First-principles data

We ran PBE on rhombohedral TaNb3Co8 in R3m (ε_[0001] = +0.8%, uniaxial) and found that its mean transverse strain ε_trans is -0.201 %.
We ran PBE on tetragonal NaFeAs (sodium iron arsenide) in P4/nmm (ε_[001] = -2%, uniaxial) (remark: doubtful) and found that its mean transverse strain ε_trans is 0.412 %.
We ran PBEsol on trigonal Pb3S2Se in P-3m1 (ε_[11-20] = -0.75%, uniaxial) and found that its mean transverse strain ε_trans is 0.253 %.
We ran r2SCAN on rhombohedral PbSc2B2O7 in R32 (ε_[0001] = -1%, uniaxial) and found that its mean transverse strain ε_trans is 0.354 %.
We ran PBE on RuNiAl2 in P4mm (+1% uniaxial strain along [001]) and found that its mean transverse strain ε_trans is -0.284 %.
When rhombohedral Zn2HfSnO6 in R3 (ε_[0001] = -1%, uniaxial) is calculated with PBE, the mean transverse strain ε_trans is 0.247 %.
We ran PBE on tetragonal Ruddlesden-Popper Sr3Hf2O7 (ε_[110] = +2.4%, uniaxial) and found that its mean transverse strain ε_trans is -0.633 %.
We ran PBE on CuPt-ordered GaAlAs2 (ε_[1-100] = -3%, uniaxial) and found that its mean transverse strain ε_trans is 0.740 %.
We ran PBEsol on trigonal Cu2CdSnO4 in P-3m1 (ε_[1-100] = -1%, uniaxial) and found that its mean transverse strain ε_trans is 0.277 %.
When tetragonal TiNiCu in I4mm (ε_[110] = +1%, uniaxial) is calculated with LDA, the mean transverse strain ε_trans is -0.212 %.
When tetragonal TiMoRu2 in P4/mmm (ε_[001] = +1%, uniaxial) is calculated with PBE, the mean transverse strain ε_trans is -0.354 %.
When ScBiMn2O6 in R3 (+2.4% uniaxial strain along [0001]) is calculated with PBEsol, the mean transverse strain ε_trans is -0.582 %.
When CrFeB4 in P-6m2 (-2% uniaxial strain along [1-100]) is calculated with PBEsol, the mean transverse strain ε_trans is 0.574 %.
We ran PBE on delta2-molybdenum mononitride (ε_[1-100] = -1.5%, uniaxial) and found that its mean transverse strain ε_trans is 0.365 %.
When tetragonal Sr2FeO3Cl in P4/nmm (ε_[110] = +1.5%, uniaxial) is calculated with PBEsol, the mean transverse strain ε_trans is -0.416 %.
When CaGa2As2 in R-3m (+2% uniaxial strain along [11-20]) is calculated with PBE, the mean transverse strain ε_trans is -0.456 %.